| Compound | Symmetry | Case | Theory | Remark | E_surf [J m⁻²] |
|---|---|---|---|---|---|
| cubic ZnIrTaMg | F-43m | (1 0 0) slab | r2SCAN meta-GGA | - | 1.8 |
| rhombohedral Al4Pd3Ge | R3m | (10-17) slab | r2SCAN meta-GGA | - | 1.3 |
| orthorhombic Tl3Pd5 | Pbcm | (0 1 0) slab | r2SCAN meta-GGA | perhaps lowered by a distortion | 0.9 |
| Ti6BN3 | P21/m | (10-2) surface | r2SCAN meta-GGA | - | 2.3 |
| A15 IrMo3 | - | (3 2 1) slab | DFT (PBEsol) | - | 3.2 |
| Mg11BeSnSi11As24 | P1 | (110) surface | r2SCAN meta-GGA | - | 0.8 |
| cubic TiPbBa2O6 | Fm-3m | (1 0 0) slab | r2SCAN meta-GGA | - | 1.0 |
| cubic ZnOsNi6 | Fm-3m | (1 1 1) slab | r2SCAN meta-GGA | - | 2.1 |
| tetragonal WNb4SiB2 | I4/mcm | (1 0 3) slab | r2SCAN meta-GGA | - | 3.1 |
| monoclinic HfV2O7 (hafnium pyrovanadate) | C2 | (2 0 1) slab | r2SCAN meta-GGA | - | 0.9 |
| trigonal Ti2HfO6 | P-31m | (10-12) slab | r2SCAN meta-GGA | - | 1.1 |
| Ni5As3 | C2/c | (001) surface, no spin | r2SCAN meta-GGA | - | 0.8 |
| orthorhombic Cu2Ba3NaSe3F3 | Pmmn | (1 0 1) slab | r2SCAN meta-GGA | - | 0.5 |
| monoclinic Nb2Tl4S11 | C2 | (0 0 1) slab | r2SCAN meta-GGA | - | 0.1 |
| triclinic Al4Cd4LiNa3P8 | P1 | (1 0 1) slab | r2SCAN meta-GGA | - | 0.6 |
| orthorhombic WO2 (tungsten dioxide) | Pna2_1 | (1 1 1) slab | r2SCAN+U | may be polar | 1.7 |
| tetragonal HgAg2GeS4 | I-42m | (1 0 1) slab | r2SCAN meta-GGA | - | 0.3 |
| orthorhombic WBe3N4 | Pmn2_1 | (1 1 0) slab | r2SCAN meta-GGA | - | 1.1 |
| orthorhombic EuLaN3 | Cmcm | (0 0 1) slab | r2SCAN meta-GGA | - | 0.7 |
| KTbS2 | R-3m | (10-14) surface | r2SCAN meta-GGA | - | 0.4 |
| rhombohedral ZnCo8V12Si3 | R-3m | (0001) slab | r2SCAN meta-GGA | - | 2.6 |
| orthorhombic Ru3La2Ge5 | Ibam | (2 1 1) slab | r2SCAN meta-GGA | perhaps lowered by a distortion | 1.3 |
| tetragonal AlMn2O6 | P4_2/mnm | (2 1 0) slab | r2SCAN meta-GGA | - | 1.1 |
| tetragonal La2RbO2 | I4/mmm | (0 0 1) slab | r2SCAN+rVV10 | - | 0.2 |